Calculated properties

r²SCAN run on Pd5Cu4Au4 [I4/m, #87] finished: imaginary dielectric function ε_2 (interband only) at 0.5 eV = 84, imaginary dielectric function ε_2 (interband only) at 0.75 eV = 45, imaginary dielectric function ε_2 (interband only) at 1 eV = 34, imaginary dielectric function ε_2 (interband only) at 1.25 eV = 29, imaginary dielectric function ε_2 (interband only) at 1.5 eV = 24, imaginary dielectric function ε_2 (interband only) at 2 eV = 17